Formula; System; Method; Remark; Result
free-standing (110) slab of polar orthorhombic (Pca21) ZrO2 with 16 cation layers; bulk polarization along c, pristine surfaces; r²SCAN+rVV10; this method missed its lab check; "relative change in interlayer spacing from the bulk value for cation layers 1 and 2 (layer 1 at the surface, mean of the two faces) -17.0 %; relative change in interlayer spacing from the bulk value for cation layers 2 and 3 (layer 1 at the surface, mean of the two faces) 7.6 %; relative change in interlayer spacing from the bulk value for cation layers 3 and 4 (layer 1 at the surface, mean of the two faces) -4.7 %; relative change in interlayer spacing from the bulk value for cation layers 4 and 5 (layer 1 at the surface, mean of the two faces) 1.7 %; relative change in interlayer spacing from the bulk value for cation layers 5 and 6 (layer 1 at the surface, mean of the two faces) -1.1 %; relative change in interlayer spacing from the bulk value for cation layers 6 and 7 (layer 1 at the surface, mean of the two faces) 0.3 %"
free-standing (101) slab of polar orthorhombic (Pca21) Hf0.5Zr0.5O2 with 8 cation layers; P along c, Hf and Zr ordered on alternate planes, adsorption of 1 × (Cl⁻ on the positive side, H⁺ on the negative side) per 37 Å²; r²SCAN+rVV10; not checked against measurements; "bulk-referenced out-of-plane strain between cation planes 1 and 2 (labeled from the face with positive bound polarization charge) -10.2 %; bulk-referenced out-of-plane strain between cation planes 2 and 3 (labeled from the face with positive bound polarization charge) 3.7 %; bulk-referenced out-of-plane strain between cation planes 3 and 4 (labeled from the face with positive bound polarization charge) -3.3 %; bulk-referenced out-of-plane strain between cation planes 4 and 5 (labeled from the face with positive bound polarization charge) 2.4 %; bulk-referenced out-of-plane strain between cation planes 5 and 6 (labeled from the face with positive bound polarization charge) -2.3 %; bulk-referenced out-of-plane strain between cation planes 6 and 7 (labeled from the face with positive bound polarization charge) 5.0 %"
free-standing (010) slab of polar orthorhombic (Pca21) HfO2 with 8 cation layers; bulk polarization along c, pristine surfaces; r²SCAN+rVV10; this method missed its lab check; "relative change in interlayer spacing from the bulk value for cation layers 1 and 2 (layer 1 at the surface, mean of the two faces) -3.4 %; relative change in interlayer spacing from the bulk value for cation layers 2 and 3 (layer 1 at the surface, mean of the two faces) 0.2 %; relative change in interlayer spacing from the bulk value for cation layers 3 and 4 (layer 1 at the surface, mean of the two faces) -0.4 %; relative change in interlayer spacing from the bulk value for cation layers 4 and 5 (layer 1 at the surface, mean of the two faces) 0.1 %"